Computed values

Ga4P3As (space group R-3m), neutral Ga vacancy (next to 1 Ga and 3 P), 32-atom cell by DFT (PBE) (remark: doubtful: the moment doesn't fit the electron count, so bands are partly filled on this k-mesh) → computed ε(lowest unoccupied) − ε(highest occupied) 0.000 eV